Calculated properties

Q: What does PBEsol on HSE06 geometries give for C on Al's site next to Zr on Al's site in α-Al2O3 (R-3c) (charge +1, spin 1/2, about C3 symmetry, nucleus: Zr with 6 O at 2.00 to 2.10 Å, part of the defect, 3.07 Å from the atom with the most spin) (remark: this charge is never the stable one; the isotropic part lacks core polarization)?
A: The ⁹¹Zr anisotropic hyperfine coupling constant b (A∥ = a + 2b) is -0.68 MHz.

Task: estimate the HISS result for a molybdenum vacancy near the interface of amorphous HfO2 on monolayer MoS2 (interface 2, 3.1 Å into the single-layer MoS2, bonded to 6 S) (remark: one site in one model; not converged with the cell's size; a broken-symmetry spin state; the same calculation in HSE06 missed its lab check).
Answer: U_eff = E(q+1) + E(q−1) − 2E(q) at q = +3 0.39 eV

Q: What does r2SCAN+rVV10 give for a shorted capacitor of tetragonal (P4mm) PbTiO3 (001) between Ni-ended NiAl(001) electrodes (16 cation planes thick, ending in TiO2 below and PbO above, CsCl-type NiAl strained to fit the film, abrupt single-domain model, polarized away from the top interface, planes counted from the interface that the polarization points away from) (remark: not checked against measurements)?
A: The out-of-plane polar cation–anion displacement in cation layer 13 is 0.27 Å, the out-of-plane polar cation–anion displacement in cation layer 14 is 0.20 Å, the out-of-plane polar cation–anion displacement in cation layer 15 is 0.24 Å and the out-of-plane polar cation–anion displacement in cation layer 16 is 0.13 Å.

Q: What does RPBE-D3//r2SCAN+rVV10 give for HNMe2 adsorbed on fluorinated bixbyite Y2O3(111), with 9.3 F per nm² (intact molecule, surface coverage 0.52 nm^-2) (remark: not checked against measurements; one of several forms of this termination)?
A: The adsorption energy (negative if bound) is -0.99 eV.

Task: estimate the DFT-r2SCAN result for a Si vacancy with added 2 H near the interface of SiO2 on the polar faces of 4H-SiC (4H-SiC(0001) Si-face/SiO2, interface no. 1, 0.7 Å on the semiconductor side) (remark: one site in one model; the defect moves or rebonds away from this site; includes a wider rearrangement of the stack; a broken-symmetry spin state; not checked against measurements).
Answer: binding energy (positive if bound) relative to 2 separate atoms of interstitial H 7.0 Å into the 4H-SiC (Fermi level at the VBM of 4H-SiC) 2.35 eV

Task: estimate the LAK on r2SCAN geometries result for an In atom (bonded to 6 O at 2.04 to 2.32 Å) in amorphous In-Ga-Zn oxide (In:Ga:Zn = 3:2:1) (defect-free, quenched sample 8) (remark: such values missed their lab check, which had only other elements; a learned potential made the glass).
Answer: QCC C_Q for In-115 -286 MHz

Q: What does DFT-r2SCAN give for V_O–F_O in tetragonal zirconium silicate (I41/amd, no. 141) (in the q = +1 charge state) (remark: such values missed their lab check, which had only other elements)?
A: The initial-state ΔEB(Zr 3d), defective minus perfect crystal, for a single atom 3.1 Å from the defect centre (lower signed value of 2 site types there) is 0.16 eV, the Zr 3d BE(defective) − BE(pristine), initial state only, single atom, higher-valued of 2 kinds of site at 3.1 Å from the defect centre is 0.41 eV, the initial-state ΔEB(Zr 3d), defective minus perfect crystal, for a single atom 3.3 Å from the defect centre (lower signed value of 2 site types there) is 0.42 eV and the Zr 3d BE(defective) − BE(pristine), initial state only, single atom, higher-valued of 2 kinds of site at 3.3 Å from the defect centre is 0.49 eV.

Task: estimate the r2SCAN-D4/SMD//B3LYP-D4 with 12 explicit outer waters result for the ionization of the monoanion [Te(C3H2O4)(OH)5]⁻ to the dianion [TeO(C3H2O4)(OH)4]²⁻ and H⁺ in aqueous media (ligand, in any protonation state: malonate) (remark: the same calculation in ωB97M-V/SMD missed its lab check; the method's mean absolute error on like measurements is 2.6 log units).
Answer: dissociation constant (pKa, 25 °C) 5.7

Q: What does RPBE on r2SCAN geometries give for Co_Rh in orthorhombic rhodium silicide (Pnma, no. 62) (remark: not checked against measurements)?
A: The dissolution energy of Co with elemental bulk Co and Rh as reference states is 0.83 eV.

Task: estimate the HISS result for an extra carbon atom in an interstitial position near the Al2O3/SiC(0001) boundary (4H polytype) (d = 0.6 Å into a-Al2O3, interface 2 (4H-SiC C face, (000-1)), 1C+1O bonded at charge +2, 1Al+1C+1O bonded at charge -4) (remark: one site in one model; a metastable level in HSE06; the glass itself may hold the carrier; includes a wider rearrangement of the stack; the same calculation in HSE06 missed its lab check).
Answer: defect level (0/-1) above EV of 4H-SiC 3.25 eV

Task: estimate the G0W0@ωB97X-D3(BJ)//ωB97X-D3(BJ) result for gaseous WCl5(NHtBu) (name: (tert-butylamido)pentachlorotungsten) (remark: not checked against measurements).
Answer: vertical ionization energy from occupied level 1 (counted from the HOMO, degenerate levels as one) 10.1 eV, vertical ionization energy from occupied level 2 (counted from the HOMO, degenerate levels as one) 10.6 eV, vertical ionization energy from occupied level 3 (counted from the HOMO, degenerate levels as one) 10.7 eV, vertical ionization energy from occupied level 4 (counted from the HOMO, degenerate levels as one) 11.1 eV, vertical ionization energy from occupied level 5 (counted from the HOMO, degenerate levels as one) 11.3 eV and vertical ionization energy from occupied level 6 (counted from the HOMO, degenerate levels as one) 11.6 eV

Q: What does PBEsol on HSE06 geometries give for Ta_Hf–Al_Hf in baddeleyite-type hafnium oxide (charge -1, spin 1/2, about C1 symmetry, nucleus: Hf with 7 O at 2.05 to 2.29 Å, 3.24 Å from the atom with the most spin)?
A: The integrated spin magnetization in the atom's Voronoi volume is 0.061 electrons.

Task: estimate the rev-vdW-DF2 result for TiCpCl3 adsorbed on Si-terminated C54-TiSi2(111) precovered with 5.1 I per nm² (supercell area of 1.36 nm²).
Answer: maximum Ti-C bond length within the adsorbate 2.37 Å, C-C bond length of the adsorbed species 1.42 Å and length of the Ti–Cl bond in the adsorbed state 2.23 Å

Task: estimate the r2SCAN+rVV10//rev-vdW-DF2 result for the reaction SiH4* + I* → SiH3* + HI* on Si-terminated NbSi2(10-12) precovered with 5.2 I per nm² (1.53 nm² cell) (remark: the same calculation in rev-vdW-DF2 missed its lab check on clean surfaces' barriers; the barrier may be too high, as the path starts above the reactants' lowest state; the layer rearranges into a higher form than its reference, and a lower one may exist).
Answer: change in apparent activation energy relative to the clean surface, both measured from the gas phase 1.52 eV

Q: What does DFT-PBEsol give for the band of the P-H stretch of PH2 bonded to Si (2 modes per cell) at the reacting site after the step PH3(g) → PH2* + H* (at the two atoms of one dimer (bare Si and bare C)) on clean Si(001)-2×1 (2.4 nm² cell) (remark: not checked against measurements; the product may have lower forms)?
A: The integrated IR absorption intensity per cell, polarised along the surface normal is 3.5 km/mol.

Task: estimate the r2SCAN+rVV10 result for O at the coincidence interface of Mo(110) with two sheets of graphene (one solute atom per 1.12 nm², matched at 16:22 surface cells, rotated by 6.2°, graphene strained by -0.1% and -2.6%) (remark: the same calculation in r2SCAN missed its lab check; an idealized interface, with no sites tried inside the graphene).
Answer: free-surface minus interface segregation energy per solute atom (Rice-Wang, negative = embrittling), with the solute on the Mo fracture surface -1.02 eV and change in the Griffith work of interfacial separation due to the solute (solute on the Mo fracture surface) -0.15 J/m^2

Q: What does r2SCAN+rVV10 give for a shorted capacitor of polar (Pca21) Hf0.5Zr0.5O2 (001) between N-ended TiN(111) electrodes (8 cation planes thick, ordered alloy, rock-salt TiN strained to fit the film, abrupt single-domain model, polarization counted from cubic fluorite, with 1/2 O added and 1/2 H added for each outermost cation at its top interface, polarized away from the top interface, at the interface that the polarization points away from) (remark: not checked against measurements; an electrode reconstructed; the film reconstructed here)?
A: The 2D density of H(film)···N(electrode) close contacts is 2.5 per nm², the shortest distance from a film hydrogen atom to an electrode nitrogen atom is 1.04 Å, the avg. contact length, film H to electrode N is 1.04 Å, the 2D density of O(film)···Ti(electrode) close contacts is 18.9 per nm², the shortest distance from a film oxygen atom to an electrode titanium atom is 1.84 Å and the avg. contact length, film O to electrode Ti is 2.07 Å.

Task: estimate the DFT-r2SCAN result for an In atom (bonded to 6 O; 2.82 Å from the defect) at an O vacancy with one H 2.3 Å away (charge -1; as H on metal; the missing O was bonded to 4 In; the metals nearest to the vacant site are Ga at 1.6 Å, In at 2.2 Å, In at 2.3 Å, In at 2.6 Å and In at 3.7 Å) in amorphous In-Ga-O with In:Ga = 3:1 (remark: such values missed their lab check, which had only other elements; a learned potential made the glass; it may ionize in a larger cell; metals trap two of the electrons, and in HSE06 such forms are almost never as stable as charge +1).
Answer: QCC C_Q for In-115 133 MHz and EFG asymmetry parameter η 0.56

Task: estimate the HSE06 ΔSCF on r2SCAN+rVV10 geometries result for a surface O atom (bonded to Ge, and to Zn of the adsorbate; level with the adsorbate-free surface's top heavy atom) beside the adsorbed product of the step O-H* + ZnEt2 → O-ZnEt* + C2H6 on germanium (100) surface (2×1) whose dimers each carry one hydrogen atom and one OH group, with all the groups on the same side of the row (coverage 0.78 × 10¹⁴ cm⁻²) (remark: its lab check passed, but had no case like this; the product may have lower forms).
Answer: O 1s BE (vs. E_vac of the adsorbate-free surface, one-point calibration to experiment) 534.21 eV

Task: estimate the DFT-r2SCAN result for an O atom (bonded to 1 Ga and 2 Zn; 2.87 Å from the defect) at an O vacancy holding one H (charge +1; as H on metal; the missing O was bonded to 1 In, 1 Ga and 1 Zn; nearest metals Zn at 2.0 Å, Ga at 2.0 Å, In at 2.9 Å, Ga at 3.1 Å and Ga at 3.2 Å) in amorphous In-Ga-Zn oxide (In:Ga:Zn = 1:2:1) (remark: such values missed their lab check; a learned potential made the glass).
Answer: oxygen-17 quadrupolar coupling C_Q 5.41 MHz and EFG asymmetry parameter η 0.34

Q: What does HSE06+rVV10 on r2SCAN+rVV10 geometries give for isolated Sr atom on defective free-standing ML 1H-MoSe2 (one V_Se, upper Se sublayer) (remark: not checked against measurements; assumes that the spin changes freely)?
A: The top-to-bottom penetration barrier (Eb) from the as-landed adsorbed state is 6.30 eV and the penetration barrier from below, relative to the landing site is 4.70 eV.

Q: What does LAK ΔSCF on r2SCAN geometries give for an added N atom (bonded to 1 Si at 1.67 Å and 1 Ti at 1.72 Å with an angle of 157°; 2.1 Å into the amorphous SiO2 from the electrode's outer plane) at N on O's site (2.1 Å into the amorphous SiO2 from the electrode's outer plane) in a stack of a-HfO2/a-SiO2 between TiN(001) electrodes with 1.7 extra O atoms per nm² (remark: atoms' shifts narrowly missed their lab check; one small model of the interface; the stack has a lower, rebuilt form)?
A: The N 1s BE (vs. EF, calibrated to one measured line) is 395.20 eV and the N 1s core-level shift relative to the mean binding energy inside the defect-free electrode is -1.91 eV.

Task: estimate the RPBE//rev-vdW-DF2 result for H* on O-precovered, Si-terminated tetragonal WSi2(112) (12.1 O/nm²) (supercell area of 1.24 nm²) (remark: the same calculation in rev-vdW-DF2 missed its lab check on clean surfaces; the surface itself rearranges; the layer rearranges into a higher form than its reference, and a lower one may exist; may include a further rebuilding of the surface).
Answer: formation energy relative to H2(g) 0.07 eV and change in adsorption energy relative to the clean surface (positive = weaker binding) 0.59 eV

Q: What does DFT-HSE06 give for V_O–N complex near the a-Al2O3/a-InGaZnO4 interface (1.4 Å from interface 2 on the amorphous Al2O3 side) (remark: one site in one model; the passivant doesn't stay bonded at the defect)?
A: The integrated spin density in charge state +4 is 1 Bohr magnetons, the d_min of the N atom (bond to O, q = +4) is 1.308 Å, the q_IAO(N), charge state +4 is 0.14 e and the largest Hirshfeld-projected spin on any one atom, an N atom, charge state +4 is 0.65 Bohr magnetons.